DFT results

Within GW (G₀W₀@PBE), zinc-blende ZnO (-1% biaxial strain parallel to (111)) is found to have a calculated smallest valence-to-conduction band gap at the same k-point of 1.689 eV. In the lab, unstrained ZnO (zinc blende, F-43m) shows a band gap of 3.27 eV.

ordered MgS0.5Se0.5 in P-4m2 was studied in RPBE+D3, where its volume per atom equals 24.2 Å³/atom.